PET-OMat-S (machine-learned potential) gives FeNi9Zn2 (P4/mmm) a VRH shear modulus G of 79.81 GPa, a VRH Young's modulus of 208.1 GPa, an elastic constant C11 of 237.8 GPa, an elastic constant C12 of 144.5 GPa, an elastic constant C13 of 147.7 GPa and an elastic constant C33 of 233.8 GPa.